{"formula": "zirconium tin telluride (ZrSnTe₄)", "sg": "P2/m, no. 10", "case": "nanosheet, 2-layer-thick film", "xc": "HISS", "computed energy band gap [eV]": 0.00}
{"formula": "HfTiSi2O8", "sg": "Immm", "xc": "TASK", "computed energy band gap [eV]": 2.44}
{"formula": "titanium antimonide (Ti₃Sb)", "sg": "I4/mcm, no. 140", "case": "(101) slab, thickness t = 11.6 Å", "observed": "bulk Ti3Sb (A15, Pm-3n): band gap = 0 eV (a metal, no gap)", "xc": "MS-PBEl", "computed energy band gap [eV]": 0.00}
{"formula": "Y-Ir-Sn compound YIrSn", "sg": "Pnma, no. 62", "xc": "DFT-HSE06", "computed energy band gap [eV]": 0.00}
{"formula": "Mg-Pt-Al compound MgPt₅Al₂", "sg": "I4/mmm, no. 139", "case": "(100) slab, thickness t = 10.0 Å", "xc": "DFT-PBEsol", "computed energy band gap [eV]": 0.00}
{"formula": "Y4ScSiTe5", "sg": "C2/m", "xc": "rev-vdW-DF2", "computed energy band gap [eV]": 0.00}
{"formula": "ScGe₂Sb₃Te₈", "sg": "Cm, no. 8", "xc": "DFT-r2SCAN", "computed energy band gap [eV]": 0.00}
{"formula": "Ti-Al compound TiAl₅", "sg": "C2/m, no. 12", "case": "(100) slab, thickness t = 11.7 Å", "xc": "DFT-PBEsol", "computed energy band gap [eV]": 0.00}
{"formula": "Ni-Au-Ag-In compound Ni₆AuAg₃In₂", "sg": "P3m1, no. 156", "xc": "DFT-HSE06", "computed energy band gap [eV]": 0.00}
{"formula": "MgCd3SeTe3", "sg": "P3m1", "case": "(11-20) surface, 11.3 Å film", "xc": "DFT-HSE06", "computed energy band gap [eV]": 2.29}
{"formula": "Nb-Al compound Nb₅Al", "sg": "Cmmm, no. 65", "case": "(010) slab, thickness t = 13.6 Å", "xc": "DFT (LDA)", "computed energy band gap [eV]": 0.00}
{"formula": "holmium thallium selenide (HoTlSe₂)", "sg": "R3̄m, no. 166", "xc": "DFT-PBEsol", "computed energy band gap [eV]": 0.00}
{"formula": "Co-In compound CoIn₅", "sg": "I4/mcm, no. 140", "case": "(100) slab, thickness t = 3.5 Å", "xc": "DFT-HSE06", "computed energy band gap [eV]": 0.00}
{"formula": "ScTiIrNi", "sg": "F-43m", "case": "(110) surface, 10.9 Å film", "xc": "DFT-HSE06", "computed energy band gap [eV]": 0.00}
{"formula": "Ru4Pt", "sg": "P63/mmc", "case": "(10-10) surface, 4.7 Å film", "xc": "r²SCAN+rVV10+SOC", "computed energy band gap [eV]": 0.00}
{"formula": "Pb₃Se₂Br₂", "sg": "P1̄, no. 2", "observed": "Pb3Se2Br2 (cubic): band gap = 1.48 eV", "xc": "DFT-PBEsol", "computed energy band gap [eV]": 0.99}
{"formula": "1T-hafnium diselenide", "sg": "P3̄m1, no. 164", "case": "nanosheet, 2-layer-thick film", "observed": "bulk HfSe2 (P-3m1): band gap = 1.1 eV", "xc": "r²SCAN+D3(BJ)", "computed energy band gap [eV]": 0.92}
{"formula": "Zr-Ru-In compound ZrRuIn", "case": "film with its surfaces parallel to the (010) planes, thickness ≈ 12 Å, indexed as {001} in the underlying tetragonal cell, Zn substituted for the outermost In", "xc": "DFT-HSE06", "computed energy band gap [eV]": 0.00}
{"formula": "scandium oxide (Sc₂O)", "sg": "I4₁/amd, no. 141", "case": "(101) slab, thickness t = 11.9 Å", "xc": "HSE12s", "computed energy band gap [eV]": 0.00}
{"formula": "Sc-Rh-Ni compound Sc₄RhNi₂", "sg": "R3̄m, no. 166", "xc": "DFT-r2SCAN", "computed energy band gap [eV]": 0.00}
{"formula": "MgGa2Se2Te2", "sg": "P1", "xc": "DFT-HSE06", "computed energy band gap [eV]": 2.41}
{"formula": "ordered Mg₀.₅Cd₀.₅Te", "sg": "Pmn2₁, no. 31", "xc": "vdW-DF3-opt1", "computed energy band gap [eV]": 1.34}
{"formula": "Fe-Pt-Ni compound FePt₂Ni₈", "case": "film with its surfaces parallel to the (100) planes, around 12 Å in thickness, indices relative to the ordered structure's axes, outermost Pt exchanged for Pd", "xc": "HSE12s", "computed energy band gap [eV]": 0.00}
{"formula": "Au-Zn-Sn compound Au₈Zn₂Sn", "sg": "C2/m, no. 12", "xc": "mBEEF", "computed energy band gap [eV]": 0.00}